{"compound": "Cl-precovered Mo(110) (8.9 Cl per nm²) with adsorbed HCO", "system": "slab area 1.12 × 10⁻¹⁴ cm² per cell", "method": "optB88-vdW//rev-vdW-DF2", "remark": "the same calculation in rev-vdW-DF2 missed its lab check on clean surfaces", "ΔE_form with CH₄, H₂O and H₂ gases as the energy reference [eV]": 1.75, "shift in adsorption energy vs. the clean surface (positive if weaker) [eV]": 1.60}
{"compound": "Al(CH₃) on the Al-precovered (13.8 atoms nm⁻²), Al/Sc-terminated Al₃Sc(111) surface", "system": "slab area 1.16 × 10⁻¹⁴ cm² per cell", "method": "r2SCAN+rVV10//rev-vdW-DF2", "remark": "the same calculation in rev-vdW-DF2 missed its lab check on clean surfaces", "formation energy w.r.t. Al(s) + CH₄(g) + H₂(g) [eV]": 0.41, "shift in adsorption energy vs. the clean surface (positive if weaker) [eV]": 0.38}
{"compound": "I-precovered Rh(111) (3.0 I per nm²) with adsorbed CHCHC", "system": "slab area 1.01 × 10⁻¹⁴ cm² per cell", "method": "RPBE//rev-vdW-DF2", "remark": "the same calculation in rev-vdW-DF2 missed its lab check on clean surfaces", "formation energy with CH₄(g) and H₂(g) as reference states [eV]": 4.43, "shift in adsorption energy vs. the clean surface (positive if weaker) [eV]": 0.19}
{"compound": "SiF₂I adsorbed at the Ni-terminated (100) face of δ-Ni₂Si, with axes b < a < c", "method": "r2SCAN+rVV10//rev-vdW-DF2", "remark": "the same calculation in rev-vdW-DF2 missed its lab check; a bond is so stretched that an adsorbate may be little more than its pieces", "formation energy ΔE_f with respect to gaseous HF, SiH₄, HI and H₂ [eV]": -5.56}
{"compound": "oxygen interstitial in melt-quenched amorphous InGaZnO₄ (3 K/ps)", "system": "site hosting a peroxo group at defect charge 0, one O neighboring Zn at 2.05 Å and In at 2.24 and 2.26 Å, its partner In at 2.13 and 2.17 Å, Fermi level at the bottom of the conduction band, with respect to 1/2 O₂", "method": "DD-PBE0", "remark": "a learned potential made the glass; not checked against measurements, and a related check on crystals missed; a single hole may be bound too weakly; one site in one model; includes a lasting rearrangement of the glass", "defect formation energy E^f[X^q] for q = -1 [eV]": 0.19}
{"compound": "CNC(CH₃)NCO on Ir(111)", "method": "RPBE//rev-vdW-DF2", "remark": "the same calculation in rev-vdW-DF2 missed its lab check", "formation energy ΔE_f with respect to gaseous CH₄, NH₃, H₂O and H₂ [eV]": 6.80}
{"compound": "O vacancy near the amorphous Al₂O₃/amorphous InGaZnO₄ interface", "system": "with the Fermi level at the a-InGaZnO₄ VBM and O₂ molecules as reference state, 4.2 Å into a-Al₂O₃ from interface 2, 3 aluminum neighbors", "method": "DFT (r2SCAN)", "remark": "one site in one model; not converged with the cell's size; a lower structure may be missing; not checked against measurements", "E^f (q = +2) [eV]": -1.00}
{"compound": "+2 charge state of a peroxide created by self-trapping of holes in a-In-Zn-O (In-to-Zn ratio of 1 to 3)", "system": "on atoms within a few Å of an O site at the top of the valence band, originally bonded to Zn at 1.93 Å, Zn at 1.96 Å, Zn at 1.97 Å, Zn at 2.01 Å, Fermi level at the conduction band minimum, against the perfect film", "method": "HISS", "remark": "a learned potential made the glass; not checked against measurements, and a related check on crystals missed; one site in one model", "defect formation energy E^f[X^q] for q = +2 [eV]": 3.78}
{"compound": "surface-bound SiClF₂ on silicon-terminated C54-TiSi₂(111)", "method": "optB88-vdW//rev-vdW-DF2", "remark": "the same calculation in rev-vdW-DF2 missed its lab check", "formation energy ΔE_f with respect to gaseous HF, SiH₄, HCl and H₂ [eV]": -4.12}
{"compound": "Cl dopant at the O site of amorphous In-Ga-O with cation ratio In:Ga = 2:1", "system": "site: O, original bonds: In 2.16/2.17/2.25/2.30 Å, Fermi level: CBM, reference states: ½Cl₂ and ½O₂", "method": "DFT (r2SCAN)", "remark": "a learned potential made the glass; not checked against measurements; one site in one model; may include the glass's own relaxation; in a larger cell the conduction band may take its electrons", "defect formation energy E^f[X^q] for q = -1 [eV]": 4.41}
{"compound": "atomic P adsorbed on Ni/Si-terminated NiSi(010) (axes b < a < c)", "method": "rev-vdW-DF2", "remark": "this method missed its lab check", "formation energy with PH₃(g) and H₂(g) as reference states [eV]": -1.43}
{"compound": "CHCHCC adsorbed on the Al/Rh termination of RhAl(110)", "method": "rev-vdW-DF2", "remark": "this method missed its lab check", "formation energy with CH₄(g) and H₂(g) as reference states [eV]": 5.89}